Computed values

1. HfO2 in the tetragonal P42/nmc phase with 18.8% titanium substitution on the cation sublattice, σ = 0, single SQS configuration, Hf26Ti6O64: r2SCAN (remark: the same calculation in r2SCAN+rVV10 missed its lab check; the tetragonal cell is distorted, and is tetragonal only on average; the cell is held, and may deform if free) one third of the trace of the static dielectric tensor at fixed strain 30.8, lowest principal static dielectric constant at constant strain 18.6, intermediate principal static κ at fixed strain 35.9, ε_max^S (static, largest principal value) 38.1
2. gas-phase reaction IrCp(CO)2 → IrCp(CO) + CO: a collision-limit estimate on r2SCAN-D4//PBE0-D3(BJ) with Lindemann falloff (remark: not checked against measurements; a ground state's spin is unsure; the products need a change of spin) upper bound on the rate constant as log10(k/s⁻¹), 300 °C, 100 Pa N2 -8.6
3. reaction Al(CH3)3* + CuCl* → Al(CH3)3Cl* + Cu* on Cu(111): harmonic transition-state theory on r2SCAN+rVV10//rev-vdW-DF2 (remark: the same calculation in rev-vdW-DF2 missed its lab check on barriers; the path may rise further; a lower minimum lies just before the saddle; only an estimate, as no saddle converged) lg(kf/s⁻¹) at 200 °C, site-normalised, unit coverages 9.1, lg(kf/s⁻¹) at 300 °C, site-normalised, unit coverages 9.9, lg(kf/s⁻¹) at 400 °C, site-normalised, unit coverages 10.4
4. Si–Si bond cleavage by water in the Si cluster model Si(OH)3-SiH3 in the aqueous phase, associative pathway in pure water, 4 extra explicit H2O: r2SCAN-D4/SMD//B3LYP-D4 (remark: this method missed its lab check; the change with temperature is unreliable) decadic logarithm of the Eyring–Polanyi rate per bond in s⁻¹ at 80 °C in neat water -1.1, decadic logarithm of the Eyring–Polanyi rate per bond in s⁻¹ at 160 °C in neat water -0.3
5. rutile TiO2, lithium in an interstitial position: r2SCAN nearest-neighbour distance dNN of Li (neighbour: O), charge 0 1.79 Å
6. single Re atom on free-standing monolayer 1H-WS2 with a single W vacancy: HSE06+rVV10 on r2SCAN+rVV10 geometries (remark: the same calculation in r2SCAN+rVV10 missed its lab check; a second code binds it more weakly) binding energy at the most stable site, relative to the free atom (positive = bound) 13.22 eV
7. neutral Sc atom interacting with a neutral Lu atom in vacuum, energetically lowest electronic state obtained: scalar-relativistic r2SCAN E_HOMO at R = 0.3 Å -4.57 eV, E_HOMO at R = 0.35 Å -4.39 eV, E_HOMO at R = 0.4 Å -5.32 eV, E_HOMO at R = 0.45 Å -5.10 eV, E_HOMO at R = 0.5 Å -5.00 eV, E_HOMO at R = 0.6 Å -4.92 eV
8. an O vacancy holding two H in amorphous Ga2O3: HSE06 (remark: a learned potential made the glass; not checked against measurements) SD across sites of the minimum activation barrier for one-step recombination of two metal-bound H into H2 (charge state 0) 0.22 eV, standard deviation among sites of the lowest barrier to a single H jump between cations, q = 0 0.37 eV, standard deviation over sites of the lowest single-jump migration barrier (two metal–H to one metal–H plus OH, charge 0) 0.35 eV
9. SiF + SH dissociation channel of the isolated SiF(SH) molecule: CCSD(T)//ωB97X-D3(BJ) (remark: not checked against measurements) D_0 3.72 eV
10. ferroelectric LiTaO3 [R3c], In on Ta's site: r2SCAN with HSE06 band edges + a polaron self-interaction correction (remark: the host's gap is unsure; the carriers probably lie mostly on the host's atoms) charge-state transition level (2+/-) referenced to the VBM 1.03 eV, charge-state transition level (2+/-) under the CBM 4.41 eV, charge-state transition level (-/2-) referenced to the VBM 1.40 eV, charge-state transition level (-/2-) under the CBM 4.03 eV
11. β-Si3N4, osmium atom occupying a silicon lattice site, overall spin moment 1 μB when the defect charge is +1, 0 μB when it is 0: HSE06 + one-dimensional multiphonon theory (remark: from an extrapolated curve; such values missed their lab check badly, and real capture can be far faster) direct MPE hole capture cross section at 300 K (initial charge 0) 1.5e-20 cm², direct MPE hole capture cross section at 150 K (initial charge 0) 1.3e-20 cm², direct MPE hole capture cross section at 450 K (initial charge 0) 2.3e-20 cm², direct multiphonon hole capture coefficient at 300 K for the defect in charge state 0 1.8e-13 cm³/s, local Arrhenius activation energy of the cross-section for capturing a hole at charge 0, near 300 K 0.02 eV
12. a free-standing (001) film of 6 cation layers cut from polar orthorhombic (Pca21) ZrO2, polar axis c, 1×2 cell, with 2 × (OH⁻ added on the positive face and H⁺ added on the negative face), doped with 1 Al for Zr and 1 interstitial H per 53 Å² cell, dopants in the outermost cation layer at the polarization's positive face: r2SCAN+rVV10 (remark: this method missed its lab check) E(Al in the given layer) − E(Al at the film center) -1.428 eV per Al